| formula | space group | case | measured | functional | result |
|---|---|---|---|---|---|
| tetragonal RhNbZr2 | P4/mmm, tetragonal | fixed Zr2NbAu cell | - | SCAN | theoretical E_gap 0.0 eV |
| cubic Co4AuSc | F-43m, cubic | - | - | PBEsol | bulk modulus K 186 GPa |
| trigonal In3Ag2 | P-3m1, trigonal | - | - | HSEsol | theoretical E_gap 0.0 eV |
| monoclinic Zn2PbCs2Se4 | C2/m, monoclinic | - | - | r2SCAN | shear sound speed (polycrystalline) 1.700 km/s; ΘD (elastic) 178.9 K |
| TiCu2Al | F-43m | on the lattice of TiCu2Ga | - | HSE06 | lowest zone-center optical phonon frequency (negative if imaginary) 166.9 cm^-1 |
| PbAg2SiSTe3 | Cm | - | - | BEEF-vdW | average electron effective mass 0.56 m_e |
| monoclinic Ir10MoTa | C2/m, monoclinic | - | - | r2SCAN+rVV10 | V/N 14 A^3/atom |
| TiAs2O6ClF | P3 | - | - | HSE06+D3 | highest Γ-point phonon frequency of the simulation cell 990.2 cm^-1 |
| orthorhombic ordered ScP0.25As0.75 | Cmmm, orthorhombic | - | - | PBEsol | V/N 19 A^3/atom |
| orthorhombic PtGe | Imm2, orthorhombic | fixed SnGe cell | - | CHGNet 0.3.0 (machine-learned potential) | highest Γ-point phonon frequency of the simulation cell 247.5 cm^-1 |
| monoclinic LiO | C2/m, monoclinic | - | - | r2SCAN | lowest zone-center optical phonon frequency (negative if imaginary) 215.2 cm^-1; mean electronic dielectric constant ε∞ 2.679; isotropically averaged refractive index n(λ → ∞) 1.637 |
| chalcopyrite-type SnZnSb2 | - | -1% uniaxial deformation along [110] | unstrained SnZnSb2 (chalcopyrite, I-42d): band gap 0.4 eV (298 K) | PBEsol | theoretical E_gap 0.0 eV |